Computed values

Crystal	Space group	System	Theory	Remark	Result
Os9O10	P-1	on the lattice of Fe9O10	r2SCAN	-	density of states N(E) averaged over approximately EF ± 0.4 eV 0.493 states/eV per atom
IrCoCu₂Al₆	P3̄m1, No. 164	P-3m1 order with 33% unlike pairs	optB88-vdW	-	density of states N(E) averaged over approximately EF ± 0.4 eV 0.277 states/eV per atom
Ga₄N₂PAs	P3m1, No. 156	P3m1 order with 40% unlike pairs	PBEsol	-	density of states N(E) averaged over approximately EF ± 0.4 eV 0.093 states/eV per atom
Sc4PSeS2	Imma	Imma order with 62% unlike pairs	PBEsol	-	density of states N(E) averaged over approximately EF ± 0.4 eV 0.450 states/eV per atom; configurational energy (P2/m ordering taken as zero) 16.65 meV atom⁻¹
Sc₃IrRhSn	I4/mmm, No. 139	-	GAM	-	density of states N(E) averaged over approximately EF ± 0.4 eV 0.590 states/eV per atom
Pd₈Sn₂Bi	C2/m, No. 12	-	r2SCAN+SOC	-	density of states N(E) averaged over approximately EF ± 0.4 eV 0.431 states/eV per atom
In₆N₃PAs₂	P3m1, No. 156	P3m1 order with 33% unlike pairs	PBEsol	-	density of states N(E) averaged over approximately EF ± 0.4 eV 0.154 states/eV per atom
HfRhP	Pnma, No. 62	+3% biaxial strain in the (001) plane	TM	doubtful	density of states N(E) averaged over approximately EF ± 0.4 eV 0.246 states/eV per atom
Mn₃PtPdNi₇	Pmmm, No. 47	at 6 GPa	SOGGA	-	density of states N(E) averaged over approximately EF ± 0.4 eV 1.084 states/eV per atom; spin polarization near the Fermi level 15.56 %; largest on-site spin moment 3.191 μ_B
Sc₆CoNi	Pmmm, No. 47	-	BEEF-vdW	-	density of states N(E) averaged over approximately EF ± 0.4 eV 1.385 states/eV per atom; spin polarization near the Fermi level -1.84 %; largest on-site spin moment 0.420 μ_B
Ca2Ag2ZnNi7	Pm	-	PBEsol	-	density of states N(E) averaged over approximately EF ± 0.4 eV 1.030 states/eV per atom
Pt4ZrSTe9	Cm	-	HSE06	-	density of states N(E) averaged over approximately EF ± 0.4 eV 0.167 states/eV per atom
ordered Ta₀.₅Nb₀.₅N	Pmm2, No. 25	Pmm2 order with 25% unlike pairs	MVS	-	density of states N(E) averaged over approximately EF ± 0.4 eV 0.114 states/eV per atom
Ba₂Ru₃O₈	C2/m, No. 12	-	r2SCAN	-	density of states N(E) averaged over approximately EF ± 0.4 eV 0.629 states/eV per atom
Cu₈In₃Sn	R3m, No. 160	-	r2SCAN	-	density of states N(E) averaged over approximately EF ± 0.4 eV 0.219 states/eV per atom
W2Ru2Cu3Ni	Cm	-	r2SCAN-L	-	density of states N(E) averaged over approximately EF ± 0.4 eV 0.741 states/eV per atom